Simulation summary

We ran r2SCAN on Zr₇WN₈ (100) (Fm3̄m, no. 225) and found that its surface energy γ is 1.5 J/m².
We ran r2SCAN on Ba₆Sc₂Al₃IrO₁₅ (101̄1) (P6̄m2, no. 187) (remark: perhaps lowered by a distortion) and found that its surface energy γ is 1.3 J/m².
When Nb₂S (101̄3) (P6₃/mmc, no. 194) is calculated with r2SCAN+D4, the surface energy γ is 1.7 J/m².
When Ta₄FeSi (210) (P4/mcc, no. 124) is calculated with r2SCAN, the surface energy γ is 3.0 J/m².
We ran r2SCAN+rVV10 on AlN (112̄0) and found that its surface energy γ is 2.7 J/m².
We ran r2SCAN on YWSbO₆ (013) (P2/c, no. 13) (remark: perhaps lowered by a distortion) and found that its surface energy γ is 0.7 J/m².
We ran r2SCAN on the (010) surface of Na2Pt8P (Amm2) and found that its surface energy γ is 1.4 J/m².
We ran r2SCAN on the (010) surface of AcVO4 (Cmce) and found that its surface energy γ is 0.5 J/m².
We ran r2SCAN on the (001) surface of MgRh3Ge2 (Pnma) and found that its surface energy γ is 1.2 J/m².
When Tl₃CdICl₄ (401̄) (C2/m, no. 12) is calculated with r2SCAN+rVV10, the surface energy γ is 0.2 J/m².
When the (110) surface of Cu3MoAsSe3 (Pma2) is calculated with r2SCAN, the surface energy γ is 0.5 J/m².
We ran PBEsol on Cu₄S₃ (0001) (P6₃/m, no. 176) and found that its surface energy γ is 0.4 J/m².
We ran r2SCAN on Ta₄MoFe (001) (P4/mmm, no. 123) and found that its surface energy γ is 2.9 J/m².
We ran r2SCAN on Nb₂VS₄ (120) (Pnnm, no. 58) and found that its surface energy γ is 1.3 J/m².
When HfSe₂S (103̄) (P2₁/m, no. 11) is calculated with r2SCAN+rVV10 (remark: perhaps lowered by a distortion), the surface energy γ is 0.3 J/m².
When NaCa₃AlAs₂Se₂ (101̄) (P2/m, no. 10) is calculated with r2SCAN+rVV10, the surface energy γ is 0.6 J/m².
When Si₄CS₆ (331) (F4̄3m, no. 216) is calculated with r2SCAN+rVV10 (remark: may be polar), the surface energy γ is 0.7 J/m².
When PbSn₂I₆ (101̄2) (P3̄1m, no. 162) is calculated with r2SCAN, the surface energy γ is 0.1 J/m².
We ran r2SCAN on MoO₃ (001) (P4/nmm, no. 129) and found that its surface energy γ is 0.2 J/m².
When the (101) surface of GaAl2P3 (Cc) is calculated with r2SCAN, the surface energy γ is 1.0 J/m².
We ran r2SCAN on Ba₄CuZn₃Si₁₉ (123̄2) (R3c, no. 161) and found that its surface energy γ is 0.9 J/m².
We ran r2SCAN on Fe₂Pd₇ (011) (Fmmm, no. 69) and found that its surface energy γ is 1.8 J/m².
When TiTaN₃ (102) (Cmcm, no. 63) is calculated with PBEsol, the surface energy γ is 1.4 J/m².
When the (100) surface of AgBi2TaTe2O10 (P-1) is calculated with r2SCAN, the surface energy γ is 0.4 J/m².
When Li₅SbTe (101) (P4/mmm, no. 123) is calculated with r2SCAN+rVV10, the surface energy γ is 0.4 J/m².
We ran r2SCAN on Sc₂ZrN₃ (001) (I4/mmm, no. 139) and found that its surface energy γ is 1.6 J/m².
When ordered Hg₀.₅Cd₀.₂₅Zn₀.₂₅S (100) (Pmm2, no. 25) is calculated with r2SCAN, the surface energy γ is 0.5 J/m².
We ran r2SCAN+rVV10 on Cs₂UO₄ (010) (Cmmm, no. 65) and found that its surface energy γ is 0.1 J/m².
When Cu₂HgGeTe₂Se₂ (001) (C2, no. 5) is calculated with r2SCAN+rVV10, the surface energy γ is 0.5 J/m².
When Ba₃ZnO₄ (111) (P4/mmm, no. 123) is calculated with r2SCAN, the surface energy γ is 0.7 J/m².
We ran r2SCAN on the (201) surface of Ti3N4 (C2/m) and found that its surface energy γ is 0.9 J/m².
We ran r2SCAN+rVV10 on Hf₂S (101̄0) (P6₃/mmc, no. 194) and found that its surface energy γ is 1.4 J/m².